DFT results

compound; case; method; remark; ⁷¹Ga quadrupole coupling constant (C_Q) [MHz]; η (EFG)
InGaZnO4 quenched into the amorphous state at 3 K ps⁻¹; "Ga atom (with a share of the trapped electrons; neighbours O at 1.86, 1.92 and 1.99 Å; nearest metal In at 2.73 Å; 1.74 Å from the defect) at an O vacancy holding one H (charge -1; as H on metal; the missing O was bonded to 2 In and 1 Ga; nearest metals Ga at 1.7 Å, In at 1.8 Å, In at 2.2 Å, Ga at 3.3 Å and Zn at 3.5 Å)"; LAK on r2SCAN geometries; "such values missed their lab check; a learned potential made the glass; it may ionize in a larger cell; metals trap two of the electrons, and in HSE06 such forms are almost never as stable as charge +1; the sign means little, as η is near 1"; -23.0; 0.97